orthorhombic SnCaBa (No. 62) was studied in r2SCAN+rVV10, where its mean atomic volume equals 38 A^3/atom. Within r2SCAN+rVV10, tetragonal Sn₂Pb₂Rb(114) (No. 139) is found to have a specific surface energy of 0.4 J m⁻². C54 TiGe₂ (No. 70) was studied in isotropic Eliashberg theory in r2SCAN, where its isotropic Eliashberg Tc (r2SCAN, SOC-corrected where applicable) equals 0.0 K. monoclinic Sr₂CaCu₆B₆O₁₈ (No. 5) was studied in r2SCAN+U, where its largest atom-resolved magnetic moment equals 0.68 Bohr magnetons, its μ0M equals 0.00 T and its min(E_non-FM) − EFM equals -10 meV per magnetic atom. Within vdW-DF-cx, LaPd3H6 (R3) is found to have a formation energy from the elements of -0.3 eV per atom. orthorhombic ZnAs (No. 61) was studied in DFT (r2SCAN), where its density equals 6.00 g/cm3, its E_compound − E_competing phases equals 23 meV/atom and its energy of cohesion equals 2.37 eV per atom. tetragonal ordered BeTe₀.₅S₀.₅ (No. 122) was studied in DFT (r2SCAN), where its highest principal lattice thermal conductivity (LTC) at 300 K from an r2SCAN phonon BTE calculation equals 34.61 W/m·K and its lattice thermal conductivity enhancement on isotopic purification at 300 K (r2SCAN) equals 15.3 %. orthorhombic W₃Ta₁₃(111) (No. 38) was studied in DFT (r2SCAN), where its specific surface energy equals 2.7 J m⁻². trigonal Zn₂SrAs₂(101̄2) (No. 164) was studied in DFT (r2SCAN), where its specific surface energy equals 0.6 J m⁻². The (010) surface of BaMg5Al2 (Immm) was studied in DFT (r2SCAN), where its specific surface energy equals 0.7 J m⁻². Within HSE06+D3, trigonal Ga₂S₃ (No. 164) is found to have a calculated lowest direct bandgap of 2.84 eV, a density of 4.00 g/cm3 and an E_compound − E_competing phases of 59 meV/atom. When Ga2S3 (Cc) is measured, the band gap is 3.2 eV and the density is 3.7 g/cm³. monoclinic V₂Ti₃O₉ (No. 15) was studied in r2SCAN+U, where its mean atomic volume equals 10 A^3/atom. Sc5Sb4S (I4/m) was studied in r2SCAN+rVV10, with independent particles, where its extinction coefficient k of the film at 248 nm equals 1.95 and its optical constant n of the film at a wavelength of 248 nm equals 1.87. monoclinic Mg₂SbN₃ (No. 12) was studied in hybrid DFT (HSE06), where its calculated lowest direct bandgap equals 3.71 eV, its calculated band gap with SOC equals 3.61 eV, its density equals 5.54 g/cm3 and its E_compound − E_competing phases equals 46 meV/atom. barium tetragermanate-type BaSi₄O₉ (No. 150) was studied in DFT (r2SCAN), where its r2SCAN full-QHA average linear CTE at 300 K equals 4.7 ppm/K and its degree of cancellation of the positive thermal expansivity contribution by negative-γ phonon modes at T = 300 K (r2SCAN meta-GGA) equals 1 %. Within DFT (r2SCAN), Cs2ZrO3 (Cmcm) is found to have a κ_lat along the a axis at 300 K from the phonon Boltzmann equation in r2SCAN of 0.74 W/m·K, a κph(300 K) parallel to b from the Peierls–Boltzmann equation at the r²SCAN level of 0.99 W/m·K, a lattice contribution to the c-axis thermal conductivity at 300 K from Boltzmann transport theory at the r2SCAN level of 3.34 W/m·K, a thermal-conductivity-weighted median phonon mean free path at 300 K from r2SCAN BTE calculations of 3.7 nm, an average lattice thermal conductivity κL at 300 K without isotope scattering (Boltzmann transport equation, r2SCAN) of 1.71 W/m·K and a four-phonon scattering fraction for heat-carrying modes at 300 K from the Boltzmann transport equation with r2SCAN of 23.9 %.